Ga$_3$AlSeTe$_5$ (No. 8) by r2SCAN+rVV10 => theoretical lowest direct bandgap 0.883 eV
TiWO5 (Cm), (010) surface, 3.8 Å film by DFT (r2SCAN) => theoretical lowest direct bandgap 3.016 eV
AgHg$_2$BSe$_4$ (No. 82), (100) surface plane, t$_{film}$ = 11.5 Å by hybrid DFT (HSE06) => theoretical lowest direct bandgap 1.370 eV
Al2CS (I-42d), (110) surface, 7.1 Å film by rMS-RPBEl => theoretical lowest direct bandgap 1.770 eV
NbAsO$_5$ (niobium oxide arsenate) (No. 85), (100) surface plane, t$_{film}$ = 9.9 Å by HSE12+SOC => theoretical lowest direct bandgap 4.535 eV
Cd$_3$ZnS$_4$ (No. 160), (11$\bar{2}$0) surface plane, t$_{film}$ = 6.0 Å by HISS => theoretical lowest direct bandgap 3.298 eV
BaAl$_2$Te$_4$ (No. 125), (100) surface plane, t$_{film}$ = 4.2 Å by DFT-PBEsol => theoretical lowest direct bandgap 2.146 eV
InB$_3$N$_4$ (No. 156), (11$\bar{2}$0) surface plane, t$_{film}$ = 6.9 Å by hybrid DFT (HSE06) => theoretical lowest direct bandgap 1.159 eV